DFT results

RbPb$_{2}$ClF$_{4}$ (space group #123) was studied in HSEsol, where its net magnetic moment μ equals 0.0 Bohr magnetons per atom.

Within DFT (r2SCAN), NaSbSe2 (space group Fdd2) is found to have a net magnetic moment μ of 0.0 Bohr magnetons per atom.

Within DFT (r2SCAN), Rh$_{2}$MnSi (space group #166) is found to have a net magnetic moment μ of 0.0 Bohr magnetons per atom.

Within r2SCAN+rVV10, AgFeCl$_{6}$ (space group #2) is found to have a formation enthalpy of -0.8 eV/atom.

MnAu$_{4}$ (space group #164) was studied in DFT (r2SCAN), where its formation enthalpy equals -0.1 eV/atom.

Within hybrid DFT (HSE06), BiIrSe (space group #29) is found to have a computed bandgap of 1.1 eV.

HfFeH$_{6}$ (space group #216) was studied in DFT (r2SCAN), where its net magnetic moment μ equals 0.0 Bohr magnetons per atom.

NaCrF4 (space group Fdd2) was studied in r2SCAN+U, where its formation enthalpy equals -3.0 eV/atom.

MgBe$_{4}$S$_{5}$ (space group #82) was studied in DFT (r2SCAN), where its volumetric mass density equals 2.31 g/cm3, its energy above the convex hull of competing phases equals 49 meV/atom and its cohesive energy of the solid equals 4.43 eV/atom.

corderoite (Hg$_{3}$S$_{2}$Cl$_{2}$) (space group #199) was studied in DFT (r2SCAN), where its net magnetic moment μ equals 0.0 Bohr magnetons per atom.

Cu$_{2}$ZnGeSe$_{4}$ (space group #82) was studied in HSEsol, where its formation enthalpy equals -0.5 eV/atom.

Within DFT (PBE), CoBe$_{2}$ (space group #139) is found to have a computed bandgap of 0.0 eV.